NaSO4 [P-1, no. 2], (001) surface plane, 11.5 Å film by r2SCAN+D3(BJ) => ionisation energy 7.71 eV
Hf2Zr2S7Se [Cm, no. 8], sheet, 2 layers by rev-vdW-DF2 => ionisation energy 6.27 eV
AgNCO [P21/m, no. 11], Ga-for-Ag substitution (Ga_Ag), 1 in 8 by HSE06 => calculated largest energy gap near the Fermi level 4.020 eV, calculated gap between the highest occupied and lowest unoccupied levels 4.020 eV
La4Co2Sn5 [C2/m] by BLYP (remark: doubtful: it includes the strain energy of another functional's geometry) => formation energy -0.42 eV/atom
Rb2K2BeAs2 [R-3m, no. 166] by HSE06 => calculated direct gap Eg,dir 1.428 eV
A15 Nb3Rh, W-for-Nb substitution (W_Nb), 16.7% W by vdW-DF-cx => electronic density of states near the Fermi level (within about 0.4 eV) 0.981 states/eV per atom
PtLi6 [C2/m, no. 12] by PBEsol => V/N 15.6 Å3/atom
CaVO2 [C2/m, no. 12] by PBEsol+DMFT => max. long-lived d moment (PM state) 2.882 Bohr magnetons, largest unscreened (instantaneous) d-shell local moment 2.971 Bohr magnetons